First-principles data

[r2SCAN+rVV10] Ge(100)-2×1 surface saturated with H–Ge–Ge–OH dimers, all oriented the same way within a row, surface O atom (bonded to H, and to Si of the adsorbate; donating an H bond to O; 0.1 Å below the adsorbate-free surface's top heavy atom; one of 2 alike) beside reacted SiH2I2 (split into H3IO2Si (with H2O2 from the slab, with no bond to the surface), H (on Ge) and I (on Ge)), θ = 0.78 nm⁻² (remark: other products may be lower): bond length O-H = 0.98 Å, bond length O-Si (to the adsorbate) = 1.62 Å, hydrogen-bond length from H to its acceptor (donated to O) = 1.74 Å
[r2SCAN+rVV10] hydroxylated monoclinic HfO₂(-111) surface (2.3 terminal OH/nm², 2.3 bridging OH/nm²), O atom (in AlClHO; bonded to H and Al, and to Hf of the surface) of the adsorbed product of the step O-AlMeCl* + H2O → O-AlCl(OH)* + CH4 (earlier: AlMe2Cl monomer binds at O-H and loses Me as CH4), θ = 0.76 nm⁻² (remark: the product may have lower forms): bond length O-H = 0.96 Å, bond length O-Al = 1.78 Å, bond length O-Hf (to the surface) = 2.23 Å, height above the adsorbate-free surface's top heavy atom = 0.6 Å